AuSi$_{2}$P$_{3}$ [Imm2]; HSEsol; density: 5.12 g/cm³; energy above competing phases: 23 meV/atom
Ti$_{3}$SbB$_{3}$O$_{13}$ [R3]; r2SCAN; net magnetic moment: 0.00 μB/atom
Rb3KGa4O8 [P21/c]; r2SCAN+rVV10; density: 4.64 g/cm³; energy above competing phases: -1 meV/atom; cohesive energy: 4.44 eV/atom
FeScAl(PO$_{4}$)$_{3}$ [R3c]; r2SCAN+U; volume: 11.8 Å³/atom
Pt-Zn-Ga compound Pt$_{4}$Zn$_{3}$Ga [Pmmm], (301) facet; r2SCAN+rVV10; work function: 4.83 eV
lead gallium sulfide PbGa$_{4}$S$_{4}$ [Pa$\bar{3}$]; r2SCAN, on the structure from HSEsol, of the electrons alone, at long wavelengths; refractive index in r2SCAN: 2.844; birefringence in r2SCAN: 0.000
yttrium rhodium boride YRh$_{4}$B$_{4}$ [P4$_{2}$/n]; isotropic Eliashberg theory in r2SCAN; superconducting temperature by isotropic Eliashberg theory: 0.0 K; vs experiment: YRh4B4 (CeCo4B4 type, P42/nmc): superconducting temperature 11.3 K
Hf3C2N [P-3m1]; r2SCAN; ratio of the second-greatest to the greatest of the three principal plasma energies: 1; share of sunlight that a flat surface absorbs: 51 %; transmittance of daylight through a film 10 nm thick: 59 %; plasmonic quality −ε1/ε2 at 633 nm: 0.00; reflectance at 633 nm: 29 %; contrast of the reflectance between polarisations at 633 nm: 4 points
yttrium cobalt boride YCo$_{2}$B$_{2}$ [I4/mmm]; r2SCAN; highest vibration at Γ, without the longitudinal shift: 606 cm⁻¹; lowest optical vibration: 160 cm⁻¹; root-mean-square frequency of the vibrations: 391 cm⁻¹
titanium nitride Ti$_{8}$N$_{7}$ [Fm$\bar{3}$m]; linear response in LDA; largest Stoner factor: 0.52
Ru2ZrGe [Fm-3m], (110) surface; r2SCAN+rVV10; work function: 4.13 eV
Ga$_{7}$GeAs$_{3}$S$_{4}$ [R3m]; HSE06; calculated least direct gap: 0.99 eV
Fe2Se3S [Pm], (102) surface, no spin; r2SCAN+rVV10 (remark: may be polar); surface energy: 1.28 J/m2
Zr-Mo-Tc-Pb compound Zr$_{2}$Mo$_{3}$Tc$_{4}$Pb [P4/mmm]; PBEsol; net magnetic moment: 0.00 μB/atom
Lu$_{4}$SiAsSe$_{2}$ [P2/m]; r2SCAN; density: 8.69 g/cm³; energy above competing phases: 1 meV/atom; cohesive energy: 5.35 eV/atom; states at Fermi level: 0.21 per eV per atom
lutetium tin selenide Lu$_{3}$SnSe$_{2}$ [Immm]; r2SCAN; volume: 24.6 Å³/atom
LiCuGe2Te3 [Cm]; HSE06; formation energy: -0.27 eV/atom
potassium barium silver telluride KBa$_{2}$Ag$_{3}$Te$_{6}$ [Immm]; r2SCAN+rVV10; volume: 30.6 Å³/atom
ZrSnTe3 [Pnma], (102) surface; r2SCAN; surface energy: 0.09 J/m2
magnesium aluminum silicide MgAl$_{3}$Si$_{4}$ [Im$\bar{3}$m]; r2SCAN; formation energy: 0.36 eV/atom
water (H$_{2}$O) [C222$_{1}$]; HSE06+D3; formation energy: -1.03 eV/atom; vs experiment: H2O (ice I (hexagonal), P63/mmc): formation enthalpy -292.72 kJ/mol (273 K)
PtGeIrAsS2 [Pca21]; r2SCAN+rVV10; volume: 16.6 Å³/atom
lithium zinc titanium oxide Li$_{2}$ZnTiO$_{4}$ [I$\bar{4}$2m]; r2SCAN+U; net magnetic moment: 0.00 μB/atom
K7BaHfNb7O24 [R3m]; r2SCAN; static dielectric constant: 34.1